Calculated properties

According to at 1064 nm, r²SCAN carried to HSE06's gap by Miller's rule, K₂AgPS₄ (I4̄) (wavelength: 1064) has a maximum phase-matched d_eff at 1064 nm of 10.51 pm/V, a phase-matched figure of merit d_eff²/n³ at 1064 nm of 13.286 pm²/V², a powder SHG coefficient at 1064 nm of 10.07 pm/V and a d_max at 1064 nm for E(2ω) ∥ E(ω) of 13.76 pm/V.
According to at 1064 nm, r²SCAN carried to HSE06's gap by Miller's rule, CaPbTi₂O₆ (Amm2) (wavelength: 1064) has a maximum phase-matched d_eff at 1064 nm of 11.47 pm/V, a phase-matched figure of merit d_eff²/n³ at 1064 nm of 12.36 pm²/V², a powder SHG coefficient at 1064 nm of 12.02 pm/V and a d_max at 1064 nm for E(2ω) ∥ E(ω) of 15.20 pm/V.
According to at 1064 nm, r²SCAN carried to HSE06's gap by Miller's rule, TlPb(CO3)F (P-6m2) (wavelength: 1064) has a maximum phase-matched d_eff at 1064 nm of 4.09 pm/V, a phase-matched figure of merit d_eff²/n³ at 1064 nm of 2.384 pm²/V², a powder SHG coefficient at 1064 nm of 3.99 pm/V and a d_max at 1064 nm for E(2ω) ∥ E(ω) of 5.78 pm/V.
At the at 1064 nm, r²SCAN carried to HSE06's gap by Miller's rule level, LiAlSiS4 (P222) (wavelength: 1064) shows a maximum phase-matched d_eff at 1064 nm of 4.48 pm/V, a phase-matched figure of merit d_eff²/n³ at 1064 nm of 2.36 pm²/V², a powder SHG coefficient at 1064 nm of 4.08 pm/V and a d_max at 1064 nm for E(2ω) ∥ E(ω) of 5.57 pm/V.
According to at 1064 nm, r²SCAN carried to HSE06's gap by Miller's rule, Cd2B5O9I·H2O (P1) (wavelength: 1064) has a maximum phase-matched d_eff at 1064 nm of 2.32 pm/V, a phase-matched figure of merit d_eff²/n³ at 1064 nm of 0.92 pm²/V², a powder SHG coefficient at 1064 nm of 2.18 pm/V and a d_max at 1064 nm for E(2ω) ∥ E(ω) of 3.49 pm/V.